At the PBEsol+D3 level, 2H delafossite copper aluminum oxide (-1.2% biaxial strain in the (0001) plane) shows an energy relative to the unstrained cell of 3.320 meV/atom and a mean in-plane stress, positive in tension of -4.765 GPa.

At the DFT (PBEsol) level, Hg3Zn3S5Se (P3m1, trigonal) (-1% biaxial strain in the (0001) plane) shows an energy relative to the unstrained cell of 1.556 meV/atom and a mean in-plane stress, positive in tension of -1.075 GPa.

At the MACE-MPA-0 (machine-learned potential) level, Fe3RhCo2 (Pmma, orthorhombic) (-0.8% uniaxial strain along [001]) shows an energy relative to the unstrained cell of 0.369 meV/atom and a uniaxial stress, positive in tension of -1.201 GPa.

At the MACE-MPA-0 (machine-learned potential) level, Ni3Au3Sn2 (Pm, monoclinic) (-0.5% biaxial strain in the (001) plane) shows an energy relative to the unstrained cell of 0.292 meV/atom and a mean in-plane stress, positive in tension of -0.567 GPa.

At the PET-OMat-S (machine-learned potential) level, RuCo3GeSi3 (R3) (+1.5% biaxial strain in the (0001) plane, other dimensions held) shows an energy relative to the unstrained cell of 7.091 meV/atom and a mean in-plane stress, positive in tension of 6.093 GPa.

According to DFT (PBEsol), Pt3Cd3Sn2 (Pm, monoclinic) (-3% biaxial strain in the (001) plane, other dimensions held) (remark: doubtful) has an energy relative to the unstrained cell of 33.91 meV/atom.

According to DFT (PBEsol), Cd2SSe (P3m1) (+3% biaxial strain in the (11-20) plane) has an energy relative to the unstrained cell of 10.89 meV/atom and a mean in-plane stress, positive in tension of 2.371 GPa.

At the PET-OMAD-S (machine-learned potential) level, fluorite-type LuH2 (Fm-3m) (+1.5% biaxial strain in the (110) plane, other dimensions held) shows an energy relative to the unstrained cell of 5.515 meV/atom and a mean in-plane stress, positive in tension of 5.838 GPa.

According to PET-OMat-S (machine-learned potential), WMoRuO9 (P4mm, tetragonal) (+1% biaxial strain in the (110) plane) has an energy relative to the unstrained cell of 1.629 meV/atom and a mean in-plane stress, positive in tension of 2.020 GPa.

At the PET-OMAD-S (machine-learned potential) level, BST50 (I4mm, tetragonal) (+4.5% uniaxial strain along [100]) shows an energy relative to the unstrained cell of 19.11 meV/atom and a uniaxial stress, positive in tension of 11.07 GPa.

At the EAM (force field) level, AlMoCo6 (P-6m2, hexagonal) (+1.6% biaxial strain in the (11-20) plane, other dimensions held) shows an energy relative to the unstrained cell of 6.103 meV/atom and a mean in-plane stress, positive in tension of 4.824 GPa.

At the DFT (PBEsol) level, Sr3GeS (P3m1) (+1% biaxial strain in the (0001) plane) shows an energy relative to the unstrained cell of 0.770 meV/atom and a mean in-plane stress, positive in tension of 0.601 GPa.

At the GFN1-xTB (tight binding) level, Sn3Ge7 (R3m, rhombohedral) (+2.25% biaxial strain in the (0001) plane, other dimensions held) shows an energy relative to the unstrained cell of 10.45 meV/atom and a mean in-plane stress, positive in tension of 2.616 GPa.

At the PET-OMAD-S (machine-learned potential) level, HfTiGe2Si2 (F222, orthorhombic) (+2.4% biaxial strain in the (001) plane, other dimensions held) shows an energy relative to the unstrained cell of 14.64 meV/atom and a mean in-plane stress, positive in tension of 5.903 GPa.

According to MACE-MPA-0 (machine-learned potential), MnZn4S5 (P3m1, trigonal) (+1.5% shear strain between [0001] and [1-100]) has an energy relative to the unstrained cell of 0.287 meV/atom and a shear stress of 0.302 GPa.

At the PET-OMat-S (machine-learned potential) level, SmLa (R-3m) (+0.75% uniaxial strain along [1-100]) shows an energy relative to the unstrained cell of 0.232 meV/atom and a uniaxial stress, positive in tension of 0.274 GPa.